Calculated properties

monoclinic CsIBr (Cm), Cm-type order, 25% pairs of dissimilar atoms by HSE06 => density 3.456 g/cc, mean nearest-neighbour distance 3.139 angstrom, unit-cell parameter a 20.89 angstrom, b 7.170 angstrom, cell parameter along the c axis 9.699 angstrom, interaxial angle β in the conventional cell 116.0 degrees
tetragonal Mo4IrRhCo2 (P4/mmm) by HSEsol => elastic stiffness coefficient c33 566.7 GPa, elastic stiffness coefficient c44 193.7 GPa, Poisson's ratio (Hill) 0.283, polycrystalline longitudinal elastic wave velocity v_l 6.577 km/s, aggregate shear-wave velocity V_S 3.616 km/s, Debye temperature (elastic) 507.7 K
triclinic C18H18Br2N2O2 (P-1) by mTASK => hole effective mass (harmonic mean over directions) 4.626 m₀
tetragonal ordered CaZr0.5Ti0.5N2 (P4mm) by GGA-PBEsol => theoretical VBM–CBM gap 0.9 eV
Sc2Sb2Se3Te3 (Pm), at 4 GPa by HSE06+D3 => theoretical VBM–CBM gap 0.5 eV
Co5B2 (Cmmm) by GGA-PBEsol => heat of formation -0.1 eV per atom
cubic uranium antimonide (Pm-3m) by SevenNet-l3i5 (machine-learned potential) => elastic stiffness coefficient c11 78.16 GPa, elastic stiffness coefficient c12 90.52 GPa, elastic stiffness coefficient c44 34.19 GPa
fergusonite lutetium niobate, +2% axial strain along [010] at fixed cross-section by r²SCAN+SOC => m_e* 1.85 m₀
C7H6ClNO2 (P-1), at 6 GPa by r²SCAN => hole effective mass (harmonic mean over directions) 2.874 m₀
cubic LiTiRhSn (F-43m), in the LiZrRhSn lattice by HSE06 => theoretical min. direct gap 1.958 eV, hole effective mass (harmonic mean over directions) 0.817 m₀
monoclinic Ba4PbSeI2 (P2/m), -3% (001) biaxial strain by HSE12s => theoretical VBM–CBM gap 0.0 eV
tetragonal Sc5Ag4Tl (P4/mmm) by HSE06 => theoretical VBM–CBM gap 0.0 eV
triclinic ordered BeSn0.5Ge0.5P0.5As1.5 (P1) by PET-OMat-S (machine-learned potential) => arithmetic mean of the Voigt and Reuss shear moduli 44.99 GPa, Hill-averaged Young's modulus 109.8 GPa, Poisson's ratio (Hill) 0.221, polycrystalline longitudinal elastic wave velocity v_l 5.208 km/s, aggregate shear-wave velocity V_S 3.118 km/s, Debye temperature (elastic) 373.1 K
monoclinic ZnCdHg4S2Se4 (Cm), +3% (100) biaxial strain by r²SCAN => average volume per atom 28 A^3/atom
NbVSe4 (Pm) by PBEsol+SOC => net spin moment 0.3 μB per atom
monoclinic AgNiI4 (C2) by GGA-PBEsol => unit-cell parameter a 8.538 angstrom, b 10.97 angstrom, cell parameter along the c axis 6.008 angstrom, density 5.563 g/cc, mean nearest-neighbour distance 2.511 angstrom, interaxial angle β in the conventional cell 134.3 degrees
monoclinic C4H3Cl2NS (P21/c), P = 1.5 GPa by r²SCAN+D3(BJ) (remark: without LO-TO splitting) => highest-frequency Γ mode without LO–TO splitting 3249 cm⁻¹
trigonal CsScMnI6 (P312), -1.5% (0001) biaxial strain by MGGAC => largest local spin magnetic moment μ_spin 4.504 μ_B
tetragonal oxygen (P42/mnm), P = 2 GPa by SOGGA => net spin moment 1.0 μB per atom
V2Si (I4/mcm) by RPA@r²SCAN => heat of formation -0.4 eV per atom
tetragonal Bi2FeScO6 (P4/mmm), in the Bi2FeAlO6 lattice by HSE06 => largest local spin magnetic moment μ_spin 0.939 μ_B
rhombohedral BePb3Te3S (R3m) by r²SCAN => density 6.320 g/cc, mean nearest-neighbour distance 2.553 angstrom, unit-cell parameter a 8.617 angstrom, cell parameter along the c axis 12.82 angstrom, average nearest-neighbor distance at the 4-coordinate Pb site 3.073 angstrom
trigonal Pb3FeNb2O9 (P-3m1) by GGA-PBEsol => heat of formation -1.9 eV per atom
monoclinic ordered Cd0.25Zn0.5Hg0.25Se0.75Te0.25 (Cm), Cm-type order, 50% pairs of dissimilar atoms by PET-OMat-S (machine-learned potential) => average volume per atom 28 A^3/atom